Simulation summary

ZnC4N2H4I2 (P2_1/m, #11) by r²SCAN+rVV10 -> Pugh's ratio B/G 2.28, speed of longitudinal sound waves 2.47 km s⁻¹, transverse sound velocity 1.30 km s⁻¹, average sound velocity 1.45 km s⁻¹, Debye temperature (Θ_D) 170 K, amorphous limit of the lattice thermal conductivity 0.44 W/(m K)
Ga3Zn3Pd2Ir (P-62m, #189) by r2SCAN (remark: metallic, and in good metals electrons carry most of the heat) -> Pugh's ratio B/G 3.38, speed of longitudinal sound waves 4.33 km s⁻¹, transverse sound velocity 1.99 km s⁻¹, average sound velocity 2.25 km s⁻¹, Debye temperature (Θ_D) 272 K, amorphous limit of the lattice thermal conductivity 0.77 W/(m K)
Bi3Y5S (P6_3/mcm, #193) by r²SCAN+rVV10 (remark: metallic, and in good metals electrons carry most of the heat) -> Pugh's ratio B/G 1.65, speed of longitudinal sound waves 4.10 km s⁻¹, transverse sound velocity 2.38 km s⁻¹, average sound velocity 2.64 km s⁻¹, Debye temperature (Θ_D) 264 K, amorphous limit of the lattice thermal conductivity 0.56 W/(m K)
Ag4HfY (P4/mmm, #123) by r2SCAN (remark: metallic, and in good metals electrons carry most of the heat) -> Pugh's ratio B/G 2.84, speed of longitudinal sound waves 3.95 km s⁻¹, transverse sound velocity 1.93 km s⁻¹, average sound velocity 2.17 km s⁻¹, Debye temperature (Θ_D) 239 K, amorphous limit of the lattice thermal conductivity 0.60 W/(m K)
CrFeTeO6 (P4_2nm, #102) by r²SCAN+U -> Pugh's ratio B/G 1.96, speed of longitudinal sound waves 7.86 km s⁻¹, transverse sound velocity 4.33 km s⁻¹, average sound velocity 4.82 km s⁻¹, Debye temperature (Θ_D) 653 K, amorphous limit of the lattice thermal conductivity 1.9 W/(m K)
Fr2Te (Fm-3m, #225) by r²SCAN+rVV10 -> Pugh's ratio B/G 3.32, speed of longitudinal sound waves 1.77 km s⁻¹, transverse sound velocity 0.82 km s⁻¹, average sound velocity 0.92 km s⁻¹, Debye temperature (Θ_D) 70 K, amorphous limit of the lattice thermal conductivity 0.12 W/(m K)
GaInBa3Si2 (Imm2, #44) by r2SCAN (remark: metallic, and in good metals electrons carry most of the heat) -> Pugh's ratio B/G 1.60, speed of longitudinal sound waves 3.75 km s⁻¹, transverse sound velocity 2.19 km s⁻¹, average sound velocity 2.43 km s⁻¹, Debye temperature (Θ_D) 227 K, amorphous limit of the lattice thermal conductivity 0.45 W/(m K)
TaZr4Sc3N8 (R-3m, #166) by r2SCAN (remark: metallic, and in good metals electrons carry most of the heat) -> Pugh's ratio B/G 1.48, speed of longitudinal sound waves 8.25 km s⁻¹, transverse sound velocity 4.92 km s⁻¹, average sound velocity 5.45 km s⁻¹, Debye temperature (Θ_D) 718 K, amorphous limit of the lattice thermal conductivity 2.0 W/(m K)